First-principles data

[scalar-relativistic r2SCAN] isolated B⁰–Na⁰ atom pair, lowest electronic state found: highest occupied molecular orbital energy at a separation of 0.05 Å = -8.29 eV, highest occupied molecular orbital energy at a separation of 0.07 Å = -7.92 eV, highest occupied molecular orbital energy at a separation of 0.1 Å = -7.50 eV, highest occupied molecular orbital energy at a separation of 0.125 Å = -7.33 eV, highest occupied molecular orbital energy at a separation of 0.15 Å = -6.82 eV, highest occupied molecular orbital energy at a separation of 0.2 Å = -6.21 eV
[DFT-r2SCAN] amorphous multicomponent oxide with In, Ga and Zn cations in a mole ratio of 2:1:1, O atom (bonded to 1 In and 2 Ga; 2.91 Å from the defect) at interstitial H (charge -1; as a hydroxyl; nearest metals In at 2.8 Å, In at 2.8 Å, In at 2.9 Å, In at 3.0 Å and In at 3.1 Å) (remark: not checked against measurements; a learned potential made the glass; it may ionize in a larger cell; metals trap two of the electrons, and in HSE06 such forms are almost never as stable as charge +1; includes a lasting rearrangement of the glass; without the cell's charged background, about 0.2 eV higher per unit of positive charge; with the core hole its sign may differ): O 1s binding energy shift without final-state effects, relative to the O average in the defect-free film = -0.16 eV, change in the atom's initial-state O 1s binding energy on introducing the defect = 0.06 eV
[r2SCAN + Boltzmann transport with a constant mean free path] CsCl-type LiPd (space group Pm-3m), r2SCAN structure (remark: this method missed its lab check): single-band carrier concentration at 295 K from the absolute value of the mean R_H = 6.98 ×10²² cm⁻³, Hall mobility μ_H at 295 K per nanometer of mean free path = 0.867 cm²/(V s)
[transition-state theory on rev-vdW-DF2//r2SCAN+rVV10] a-HfO₂ with a surface OH coverage of 6.7 per nm², dimethylbis(methylcyclopentadienyl)hafnium adsorbed on a full inhibitor layer of butanethiol (bound by BuSH + OH* → C4H9S* + H2O; 3.3 per nm²), 1.19 nm² cell, gas at 10 Pa (remark: not checked against measurements; one patch of a glass that a learned potential made; with estimated vibrations): log10 θ_eq of the intact molecule at 250 °C, neglecting reactions = -8.4
[RPBE] a single Mo adatom on Cu(100) with Zn in a quarter of its top layer (remark: not checked against measurements; the added element's arrangement is assumed): minimum activation energy for surface diffusion by hopping = 0.495 eV, exchange diffusion barrier with a surface atom = 0.528 eV
[PBEsol ΔSCF on r2SCAN+rVV10 geometries] bare NiSi (010) substrate (Pnma axes, b < a, c), Ga atom (in C2H5Ga; bonded to C, and to 2 Ni of the surface) of reacted GaEt3 (split into C2H5Ga (on Ni) and 2 × C2H5 (on Si)), coverage 0.89 per nm² (remark: not checked against measurements; the thin slab distorts; the surface is metastable, as it has a lower form; other products may be lower): core-level Ga 2p3/2 binding-energy shift (relative to Ga bonded to 3 C in gaseous GaEt3, after adding the adsorbate-free surface's work function) = -1.32 eV
[PBEsol on r2SCAN geometries] single Sb atom inserted into an amorphous SiN:H network with 20 at.% H, charge +2, Fermi level at mid-gap, mean over cells' lowest sites (remark: not checked against measurements; the glass is a bond-switching model; the guest binds to a flaw of the glass in some cells): E_sol vs. bulk Sb = 3.66 eV, E_sol vs. isolated Sb atom = 0.56 eV
[transition-state theory on ωB97M-V//r2SCAN+rVV10] clean anatase TiO₂(001), etch step *TiF + HF(g) → *TiF-F + H (on 1 OH) (HF splitting its H-F bond; once the site has reacted with 1 HF), 1.28 nm² cell (remark: not checked against measurements; a barrierless path may exist; a lower path may exist): log10 of the reaction rate per free site (s⁻¹) from the gas at 1 Torr and 250 °C = 0.7, log10 of the reaction rate per free site (s⁻¹) from the gas at 1 Torr and 600 °C = 1.8, log10 of the rate coefficient in s⁻¹ for crossing the activation barrier from the adsorbed state, 25 °C = -2.0, log10 of the rate coefficient in s⁻¹ for crossing the activation barrier from the adsorbed state, 250 °C = 4.6, log10 of the rate coefficient in s⁻¹ for crossing the activation barrier from the adsorbed state, 600 °C = 8.2
[HSE06 (partly with r2SCAN force constants) + T-matrix and Boltzmann transport] cubic diamond (carbon), Cu(C), neutral, 3 unpaired electrons, 1e20 defects/cm³ (remark: the same calculation in r2SCAN missed its lab check; leaves out scattering by the defect's spin or reorientation; from a small supercell, whose images affect the defect strongly): κ_L (300 K, defect mass perturbation only) = 703 W/m·K, κ_L (300 K, defect IFC perturbation only) = 967 W/m·K
[r2SCAN-D4/SMD//B3LYP-D4] H₃PO₄-induced Si–C bond scission in SiF₃–CH₃ (low-k OSG cluster model) in water, 3 further explicit waters, etchant at 1 mol/L, associative path (remark: this method missed its lab check): activation free energy at 25 °C (largest rise from the reactants or any earlier minimum) = 140.4 kJ/mol, log10 k (Eyring, per bond, k in s⁻¹, 25 °C, 1 M etchant) = -11.8
[DFT-PBEsol] H-saturated Ge(100)-2×1 (two H per dimer, one on each Ge), band of the antisymmetric Hf-Cl stretch of Cl bonded to Hf (2 modes per cell) at the reacting site after the step Ge-H* + HfCl4 → Ge-HfCl3* + HCl, 1.3 nm² cell (remark: the product may have lower forms): harmonic band position averaged over modes with intensities as weights = 392 cm-1
[CCSD(T)//ωB97X-D3(BJ)] gas-phase dissociative ionization e⁻ + GeMeCl2 → GeCl2 + CH3⁺ + 2 e⁻ (remark: not checked against measurements): thermodynamic threshold energy at 0 K = 11.06 eV
[transition-state theory on CCSD(T)//PBE0-D3(BJ)] gas-phase reaction In(NMe2) → InH + MeN=CH2 (remark: not checked against measurements; the saddle lies below the separated products): log10(k∞/s⁻¹) at 200 °C = -1.2, log10(k∞/s⁻¹) at 300 °C = 1.4, log10(k∞/s⁻¹) at 400 °C = 3.3
[PBE0-D3(BJ)//ωB97X-D3(BJ)] gaseous TaI2⁻, triplet, anion of: tantalum diiodide (remark: the singlet is spin-contaminated, so the true gap is probably about twice this; a ground state's spin is unsure): singlet–triplet electronic energy gap (E_S − E_T) = 0.24 eV
[transition-state theory on RPBE//r2SCAN+rVV10] stepped silicon (001)-(2×1) surface, rebonded SB edge structure, all other surface sites capped by H, reaction SiH2Cl* + H* → SiH2* + HCl(g) (elimination from an adsorbed fragment; the group's Cl leaves with the other site's H, and its Si atom bonds to that site) at two neighbouring rebonded atoms at a step's foot (Si-SiH2Cl and Si-H), 4.73 nm² cell (remark: not checked against measurements): log10(k/s⁻¹) at 400 °C = -8.6, log10(k/s⁻¹) at 600 °C = -3.6, log10(k/s⁻¹) at 800 °C = -0.5, log10(k/s⁻¹) at 1000 °C = 1.7
[ωB97M-V/SMD//B3LYP-D4 with no outer waters] aqueous conversion of [Cu(C2H3N3)(H2O)2]⁺ (distorted T-shaped, singlet, ligand bound by 1 ring N, protonated at ring N) to [Cu(C2H3N3)(H2O)]⁺ (linear, singlet, ligand bound by 1 ring N, protonated at ring N), balanced by liquid water; ligand, in any protonation state: 1,2,4-triazole (remark: not checked against measurements): standard Gibbs free energy change at 25 °C = -1.8 kJ/mol
[r2SCAN+rVV10] AlN(10-10) with adsorbed NH₂ (one per top Al) and H (one per top N), reaction N-H* + WF6 → N-WF5* + HF (first ligand exchange), 0.93 nm² cell (remark: other bonds change too): ZPE(TS) − ZPE(adsorbed state) = -0.14 eV, change in the transition-state energy on including ZPE, versus separated reactants = -0.07 eV, zero-point energy correction to the adsorption energy before reaction = 0.08 eV, zero-point vibrational contribution to the energy of reaction, from isolated reactants to isolated products = -0.06 eV
[r2SCAN ΔSCF on r2SCAN+rVV10 geometries] (111)-oriented CoSi₂ with a bare surface ending in the atomic planes Si, Co, Si, surface Co atom (bonded to 7 Si, and to C of the adsorbate; 0.5 Å below the adsorbate-free surface's top heavy atom) beside reacted CF2 (split into CF (on Co and Si) and F (on Si)), coverage 0.91 per nm² (remark: its lab check passed, but had no case like this; its calibration, in a metal, may not carry over; other products may be lower): binding energy E_b of the cobalt 2p3/2 level with respect to the Fermi energy after calibration to one experimental line = 778.32 eV
[DFT-HSE06] H interstitial in amorphous In-Zn-O (In:Zn = 1:2), mean over sites (remark: a learned potential made the glass; not checked against measurements; in r2SCAN it would probably ionise first at some sites; a larger cell would probably lower r2SCAN's barrier at some sites): E_a,min of a single metal-to-metal H hop, q = -1 = 0.70 eV
[DFT-r2SCAN] TiSi2 (space group Fddd), Ti-Si divacancy, with a the shortest axis and c the longest (remark: this method missed its lab check on diffusion in compounds; a lower path may exist): E_m (∥ a) = 1.59 eV, activation energy for diffusion along a (formation + migration), stoichiometric crystal at 300 °C = 6.12 eV, migration energy E_m (∥ b) = 1.59 eV, activation energy Q for diffusion ∥ b, defect formation energy plus migration barrier, stoichiometric compound at 300 °C = 6.12 eV, migration energy along the c axis = 1.59 eV, E_a of diffusion along [001], formation energy included, stoichiometric material at 300 °C = 6.12 eV
[DFT-r2SCAN] Yb-doped tetragonal (P42/nmc) Hf₀.₅Zr₀.₅O₂ with Yb on 12.5% of cation sites and compensating vacancies on 3.12% of O sites, stress-free, one quasi-random Hf14Zr14Yb4O62 cell (remark: the same calculation in r2SCAN+rVV10 missed its lab check; the tetragonal cell is distorted, and is tetragonal only on average): mean static relative permittivity at constant strain = 34.4, smallest principal static relative permittivity, strain-clamped = 22.4, intermediate principal component of the static permittivity tensor (clamped) = 37.4, largest principal static dielectric constant at fixed strain = 43.3
[detailed balance with unit sticking on rev-vdW-DF2] surface-bound SiBrCl₃ on silicon-terminated NbSi₂(10-12) (remark: this method missed its lab check on binding energies): common logarithm of the desorption rate coefficient k_des in s⁻¹ at 200 °C = 12.5, common logarithm of the desorption rate coefficient k_des in s⁻¹ at 300 °C = 13.1, common logarithm of the desorption rate coefficient k_des in s⁻¹ at 400 °C = 13.5
[r2SCAN with a full core hole] a-InGaZnO₄, O atom (neighbours Zn at 1.89 Å (which has 4 O), Zn at 2.03 Å (4 O), Zn at 2.04 Å (3 O), In at 2.45 Å (6 O); 2.59 Å from the defect) at an O vacancy (charge 0; the missing O was bonded to 1 In and 3 Zn; nearest metals Zn at 1.6 Å, Zn at 1.8 Å, In at 1.9 Å, Zn at 2.5 Å and Ga at 3.3 Å), 1 eV broadening, energy scale calibrated to ZnO's measured peak (remark: such values missed their lab check; a learned potential made the glass): O K-edge absorption onset at a cross section of 0.25 Mb = 531.40 eV, E_centroid (O K-edge XAS, 528–548 eV) = 538.39 eV, X-ray absorption peak energy E_p (O K edge, 1st of 2 peaks) = 533.2 eV, O K-edge absorption peak energy (2nd of 2 peaks) = 537.2 eV
[HSE06 on r2SCAN geometries] amorphous In-Ga oxide (In:Ga = 3:1), Ga atom (neighbours O at 1.80, 1.85, 1.88 and 1.89 Å; nearest metal In at 2.96 Å; 2.99 Å from the defect) at an O vacancy (charge +2; the missing O was bonded to 2 In and 1 Ga; nearest metals In at 2.4 Å, In at 2.5 Å, Ga at 3.0 Å, In at 3.2 Å and Ga at 3.4 Å) (remark: such values missed their lab check; a learned potential made the glass): C_Q(⁷¹Ga) = 29.8 MHz, η_Q = 0.49